DFT results

We ran DD-r2SCAN on interstitial H next to interstitial H in monoclinic HfO2 (P21/c) (net spin 1 μB at charge +1 and 0 μB at charge 0, in a metastable form at charge +1) (remark: one charge is never the lowest (negative U)) and found that its (1+/0) level relative to the valence band maximum is 1.92 eV and its (1+/0) level's depth below the conduction band minimum is 4.66 eV. When the gas-phase dissociative ionization e⁻ + c-C5H10 → C5H9⁺ (SMILES [CH]1CCCC1) + H + 2 e⁻ (parent molecule: cyclopentane) is calculated with ωB97M-V//ωB97X-D3(BJ), the 0 K thermochemical limit for the reaction is 11.06 eV. When an isolated pair of neutral Kr and Rh atoms (lowest electronic state found, spin-unrestricted) is calculated with scalar-relativistic r2SCAN, the ⟨S²⟩ value at R = 0.3 Å is 0.75, the ⟨S²⟩ value at R = 0.35 Å is 1.75, the ⟨S²⟩ value at R = 0.4 Å is 0.75, the ⟨S²⟩ value at R = 0.45 Å is 0.75, the ⟨S²⟩ value at R = 0.5 Å is 0.75 and the ⟨S²⟩ value at R = 0.6 Å is 0.75. When an interstitial Ta atom in anatase TiO2 is calculated with hybrid DFT (HSE06) (remark: a lower state may be missing; an unsure finite-size correction; a charge may not be stable; this method missed its lab check on levels), the zero-phonon line (ZPL) for hole capture at q = +4 is 3.51 eV, the lattice relaxation energy for hole capture by the +4 charge state is 1.19 eV, the mean phonon energy ħω for hole capture at q = +4 is 77 meV, the lower bound to the Huang-Rhys S factor for hole capture at a centre in charge state +4 is 15.4, the classical hole capture barrier (q = +4) is 1.13 eV and the emission peak energy for radiative hole capture in charge state +4 is 2.32 eV. When the gas-phase ion-pair formation e⁻ + TiCp(NMe2) → Ti(NMe2)⁺ + Cp⁻ + e⁻ is calculated with ωB97M-V//ωB97X-D3(BJ) (remark: not checked against measurements), the 0 K thermochemical limit for the reaction is 8.40 eV. When a rutile cell of 8 TiO2 formula units with 2 Ti replaced with La and 1 O atom removed (-2% biaxially strained (001) film, most favorable arrangement found, P1 structure, a ≤ b in the ideal rutile setting, single-domain fixed-strain response at 0 K) is calculated with DFT (PBEsol) (remark: the same calculation in r2SCAN+rVV10 missed its lab check; the rutile cell is partly reconstructed; undoped rutile TiO2 comes out much too soft), the out-of-plane dielectric constant between fields of ±1 MV/cm is 27.3, the field-induced polarization perpendicular to the film at 1 MV/cm, for the stiffer field polarity is 2.32 μC/cm² and the capacitive energy density at 1 MV/cm (E ⊥ film plane, stiffer bias direction) is 1.15 J/cm³. We ran optB88-vdW//rev-vdW-DF2 on the elementary step MoO2(NH)* → MoO2* + NH* on the Mo/N termination of β-Mo2N(001) (remark: the same calculation in rev-vdW-DF2 missed its lab check) and found that its intrinsic activation energy of the surface step, from the adsorbed reactant is 0.90 eV. We ran transition-state theory on rev-vdW-DF2//r2SCAN+rVV10 on the etch step (*Si)SiCl3 → *SiCl + SiCl2(g) (SiCl2 leaving) on Si(111), with one H on each top Si atom (1.15 nm² cell) (remark: r2SCAN+rVV10 missed its lab check on barriers) and found that its log10 of the barrier-crossing rate constant in s⁻¹ at 25 °C is -14.9, its log10 of the barrier-crossing rate constant in s⁻¹ at 250 °C is -2.8 and its log10 of the barrier-crossing rate constant in s⁻¹ at 600 °C is 3.6. When an adatom of Ga on free-standing monolayer GaS is calculated with r2SCAN+rVV10 + SOC (remark: such values missed their lab check), the (1+/0) level relative to the valence band maximum is 2.14 eV, the (1+/0) level's depth below the conduction band minimum is 0.67 eV, the (+1/0) transition level referenced to vacuum is -4.35 eV, the (0/1-) level relative to the valence band maximum is 2.37 eV, the (0/1-) level's depth below the conduction band minimum is 0.43 eV and the (0/-1) transition level referenced to vacuum is -4.12 eV. When the reaction H* + H* → H2(g) (recombinative desorption) at neighbouring atoms of two dimers in one row (Si-H and Ge-H) on Si(001)-(2×1) with no spectator adsorbates around the reaction site (2.36 nm² surface cell) is calculated with r2SCAN+rVV10 (remark: the reference surface relaxed to a lower form), the ΔE_ZPE of activation is -0.08 eV and the zero-point correction to ΔE_rxn, to the separated products is -0.15 eV. We ran ωB97M-V/SMD//B3LYP-D4 on the silicon nitride wet-etch step in which aqueous HF with acetic acid breaks the Si-N bond of the model cluster Si(NH2)3-NH2 (3 additional explicit water molecules, 1 M preassociated etchant, associative pathway) (remark: this method missed its lab check; the change with temperature is unreliable; ωB97M-V's Si-N barriers are far below those from measured etch rates) and found that its activation free energy at 80 °C (largest rise from the reactants or any earlier minimum, on or off the pathway) is 41.2 kJ/mol and its log10 of the reaction rate per bond in 1/s from the Eyring equation at 80 °C with the preassociated etchant complex at 1 M is 6.8. When the gas-phase reaction Ga(nPr)3 → Ga(nPr)2 + nPr is calculated with ωB97M(2)//PBE0-D3(BJ) (remark: not checked against measurements), the BDE_298 is 306.7 kJ/mol. When the reaction [C4H10N]H* + RuO4 → [C4H10N]ORuO2(OH)* at a full inhibitor layer of butylamine (bound by BuNH2 → C4H11N*; 1.7 per nm²) on a-Si3N4 slab terminated by NH2 (4.3 nm⁻²) and NH (4.3 nm⁻²) (A = 1.16 nm², P = 10 Pa) is calculated with transition-state theory on rev-vdW-DF2//r2SCAN+rVV10 (remark: not checked against measurements; its edge-sharing tetrahedra may be unusually reactive; its electronic state is in doubt; one patch of a glass that a learned potential made; the adsorbed precursor is ionized, so this holds only at about one per cell; the slab has a lower form; with estimated vibrations), the lg(r_net / s⁻¹) per site, competing pathways excluded, T = 150 °C is 1.5, the lg(r_net / s⁻¹) per site, competing pathways excluded, T = 250 °C is 1.8 and the lg(r_net / s⁻¹) per site, competing pathways excluded, T = 350 °C is 1.4. When an O vacancy (charge +1; the missing O was bonded to 2 In, 1 Ga and 1 Zn; nearest metals In at 2.0 Å, Zn at 2.2 Å, Ga at 2.3 Å, In at 2.8 Å and Zn at 3.2 Å) in amorphous InGaZnO4 is calculated with DFT (r2SCAN) (remark: not checked against measurements; a learned potential made the glass; it may ionize in a larger cell; this form is never the stable one in HSE06), the In, Ga and H hyperfine-induced ESR width (SD of the full spectrum about its centre) is 311.6 mT, the second-moment width √M_2 of the full In, Ga and H ESR hyperfine envelope omitting the nucleus with the largest share of M_2 is 15.1 mT and the spin participation ratio (as a fraction of a cell of about 170 atoms) is 0.057. When a free-standing ZrO2 slab (parent phase: monoclinic P21/c, orientation: (-101), cation layers: 8) (HCl coverage of 1 per 35 Å² on each side) is calculated with r2SCAN+rVV10 (remark: the same calculation in HSE06 missed its lab check; sensitive to the arrangement of H; the k-mesh can miss a band edge), the IP (bulk VBM, average of both sides) is 8.15 eV. When In at the Ga position in β-Ga2O3 (oct. Ga site, charge state 0) is calculated with DFT (PBEsol), the shortest In–O interatomic distance is 2.08 angstrom, the In–O stretching force constant for the nearest O atom is 8.7 eV/Å², the indium–oxygen separation for the 2nd to 3rd closest neighbouring oxygen atoms is 2.10 angstrom, the radial force constant k_r between In and each of the 2nd to 3rd closest neighbouring O atoms is 8.2 eV/Å², the 4th shortest In–O interatomic distance is 2.16 angstrom and the In–O stretching force constant for the 4th nearest O atom is 5.6 eV/Å². We ran DFT (PBEsol) on (Be, W) co-doped rutile TiO2 with 1 Be and 1 W on Ti sites in 8 formula units (most stable of the configurations tested, unstressed P1 structure, axes as in ideal rutile with a ≤ b) (remark: not checked against measurements; the rutile cell is partly reconstructed) and found that its unit-cell edge length a is 4.603 angstrom, its b lattice parameter is 4.689 angstrom, its unit-cell edge length c is 2.922 angstrom, its volume per formula unit is 31.54 Å³ and its largest deviation of α, β or γ from 90° is 0.6 °. When an unsupported 6-cation-layer (100) slab cleaved from ferroelectric o-HfO2 (Pca21) (polar axis c, 1×2 cell, bare, doped with 1 Ti for Hf per 51 Å² cell, dopants in the outermost cation layer) is calculated with LDA on r2SCAN+rVV10 geometries (remark: not checked against measurements), the ΔE_sol (host + rutile TiO2 → doped host + monoclinic HfO2) is -0.827 eV per Ti and the doping-induced shift of the dopant-side vacuum level relative to the far-side vacuum level is 0.74 eV. When the gas-phase reaction SiH3Me + H2O → SiH3(OH) + CH4 is calculated with transition-state theory on PBE0-D3(BJ) (remark: not checked against measurements; the barrier from the reactants' complex may be much higher), the common logarithm of the pseudo-unimolecular rate constant in s⁻¹ at 200 °C with the co-reactant at 100 Pa is -16.8, the common logarithm of the pseudo-unimolecular rate constant in s⁻¹ at 300 °C with the co-reactant at 100 Pa is -13.3 and the common logarithm of the pseudo-unimolecular rate constant in s⁻¹ at 400 °C with the co-reactant at 100 Pa is -10.8. When ThCr2Si2-type YIr2Si2 is calculated with r2SCAN + Boltzmann transport (remark: this method missed its lab check), the ρ_a(295 K), phonon-limited is 25.2 μΩ·cm, the c-axis phonon-limited resistivity at 295 K is 11.1 μΩ·cm and the phonon-limited electrical resistivity at 295 K, averaged over directions is 17.7 μΩ·cm. When an O atom (bonded to 1 B at 1.37 Å and 1 Si at 1.65 Å with an angle of 131°; bonded to the added B; 2.0 Å into the amorphous SiO2 from the interface) at a Si dangling bond (backed by three O) with B in place of the Si (charge 0; 3.3 Å into the amorphous SiO2 from the interface) in a stack of SiO2/Si(001) is calculated with hybrid DFT (HSE06) (remark: one small model of the interface), the q_O (IAO, ground state) is -0.70 e. When the etch step *CuCl + *Cl → CuCl2(g) (the Cu is an adatom, and takes Cl from the terrace) on Cu(100) at a terrace loading of 3.9 Cl/nm² (1.01 nm² surface cell) is calculated with transition-state theory on rev-vdW-DF2//r2SCAN+rVV10 (remark: not checked against measurements; a higher saddle may lie on the way; the products lie above the transition state), the log10 of the barrier-crossing rate constant in s⁻¹ at 25 °C is 10.5, the log10 of the barrier-crossing rate constant in s⁻¹ at 250 °C is 11.6 and the log10 of the barrier-crossing rate constant in s⁻¹ at 600 °C is 12.2. We ran RPBE//rev-vdW-DF2 on SiFN(CH3)2* → N(CH3)2* + SiF* on Si-terminated NbSi2(10-12) (remark: not checked against measurements) and found that its energy of reaction with all species adsorbed separately is -0.39 eV. We ran ωB97M-V//r2SCAN+rVV10 on SiMe3(NHSiMe3) adsorbed on fluorinated α-Al2O3(0001), with 15.3 bridging F per nm² (coverage 0.73 per nm², intact) (remark: not checked against measurements) and found that its binding energy to the surface (negative if bound) is -0.51 eV. We ran ωB97M-V/SMD//B3LYP-D4 on HF attack on the germanium model cluster Ge(GeH3)3-GeH3 with Ge–Ge bond rupture in aqueous solution (3 additional explicit water molecules, 1 M etchant, direct pathway without adduct formation) (remark: this method missed its lab check; the change with temperature is unreliable; ωB97M-V's barriers for Ge and SiGe are far above those from measured etch rates) and found that its Gibbs free energy barrier at 80 °C (largest rise from the reactants or any preceding minimum) is 184.6 kJ/mol and its log10 of the Eyring rate constant per bond (s⁻¹) at 80 °C and 1 M etchant is -14.4. When Mo at a substitutional site in diamond (C) (q = +1, S = 1/2, no scattering by free electrons or holes) is calculated with HSE06 (partly with r2SCAN force constants) + T-matrix and Boltzmann transport (remark: the same calculation in r2SCAN missed its lab check on dopants that give free carriers; leaves out scattering by the defect's spin or reorientation; rough, as its electronic state depends on the k-points), the critical defect density n_c for a 10% loss of lattice thermal conductivity (LTC) at 300 K is 5e+17 per cm³ and the critical defect density n_c for a 50% loss of lattice thermal conductivity (LTC) at 300 K is 9.7e+18 per cm³. We ran r2SCAN+rVV10//rev-vdW-DF2 on breakdown of SiCl(CH3)2 already adsorbed on tungsten (110) into SiClCH3* and CH3* (remark: the same calculation in rev-vdW-DF2 missed its lab check; further bonds break past the saddle) and found that its intrinsic activation energy of the surface step, from the adsorbed reactant is 0.55 eV. We ran PBEsol + Boltzmann transport with a constant mean free path on Lu2NiSn6 (Cmmm) (geometry optimized at the r²SCAN level, axis convention a < c < b) (remark: the same calculation in r2SCAN missed its lab check; a component's sign depends on the scattering that is assumed; so anisotropic that a polycrystal's value can lie far from the mean) and found that its ordinary R_H at 295 K (H ∥ a, low-field limit, negative if electron-like) is 5.49 ×10⁻¹⁰ m³/C, its initial slope dρ_H/dB of the ordinary Hall resistivity for B ∥ b at 295 K (negative if electron-like) is 1.48 ×10⁻¹⁰ m³/C, its ordinary weak-field Hall coefficient at 295 K with the field along the c axis (negative for electron-like carriers) is 3.60 ×10⁻¹⁰ m³/C and its direction-averaged initial slope dρ_H/dB of the ordinary Hall resistivity at 295 K (negative if electron-like) is 3.52 ×10⁻¹⁰ m³/C. We ran DFT (r2SCAN) on a random zinc-blende Al0.75In0.25As alloy and found that its unit-cell edge length a is 5.782 angstrom, its ⟨d(Al-As)⟩ is 2.468 angstrom and its ⟨d(As-In)⟩ is 2.618 angstrom. When Al(CH3CH(CH2)CH3)3 adsorbed on Al-terminated θ-CuAl2(001) precovered with 2.7 CH3CH(CH2)CH3 per nm² (surface cell area 1.83 nm²) is calculated with rev-vdW-DF2 (remark: the layer rearranges into a higher form than its reference, and a lower one may exist; it may split as it lands; the search may have missed a lower arrangement of the layer), the Bader net charge Q_ads is -0.22 e, the adsorption-induced work function change is -0.10 eV and the highest harmonic wavenumber of the adsorbate is 3022 cm⁻¹. When gaseous Co(CO)2(NO)(CNMe) (name: dicarbonyl(methyl isocyanide)(nitrosyl)cobalt) is calculated with ωB97X-D3(BJ), the zero-point energy correction is 1.948 eV. When the gas-phase reaction SiHMe(OEt)2 + HF → SiMeF(OEt)2 + H2 is calculated with ωB97M-V//PBE0-D3(BJ), the molar enthalpy of reaction, Δ_rH_m, at 298 K is -153.4 kJ/mol, the ΔG_rxn at 298 K and 1 bar is -146 kJ/mol, the ΔG_rxn at 500 K and 1 bar is -141 kJ/mol and the ΔG_rxn at 700 K and 1 bar is -136 kJ/mol.